Q: What does r²SCAN give for substitutional titanium on the cobalt site (Ti_Co) in cobalt distannide (No. 140) (on 1 of 8 sublattice sites)?
A: The density of states within about 0.4 eV of the Fermi energy is 0.567 states/eV per atom.

Task: estimate the rev-vdW-DF2 result for substitutional gold on the palladium site (Au_Pd) in Cu1 Hf1 In1 Pd1 (No. 216) (on 1 of 8 sublattice sites) (remark: doubtful: it includes the strain energy of another functional's geometry).
Answer: energy of substitution 0.41 eV

Task: estimate the GGA-PBEsol result for As1 In4 P2 Sb1 (No. 156) (remark: without LO-TO splitting).
Answer: ω_max(Γ) 310 cm-1

Q: What does HSE give for Co6 Fe1 Ga5(010) surface (No. 65) (slab thickness = 12.1 Å)?
A: The calculated bandgap energy is 0.00 eV.

Task: estimate the GGA-PBEsol result for substitutional sulfur on the nitrogen site (S_N) in Ge2 N1 Sc4 (No. 139) (on 1 of 5 sublattice sites).
Answer: energy of substitution 2.25 eV

Task: estimate the GGA-PBEsol result for hexagonal close-packed aluminium(10-11) surface (slab thickness = 10.9 Å).
Answer: density of states within about 0.2 eV of the Fermi energy 0.481 states/eV per atom

Q: What does r²SCAN give for In2 Pd1(100) surface (No. 140) (slab thickness = 6.5 Å) (remark: doubtful)?
A: The density of states within about 0.2 eV of the Fermi energy is 0.476 states/eV per atom.

Task: estimate the GGA-PBEsol result for a (001)-cut slab of Co1 Fe1 Ni1 (thickness: approx. 11 Å, indexing: ordered cell, substitution: Mn for outermost Fe).
Answer: work function Φ 4.15 eV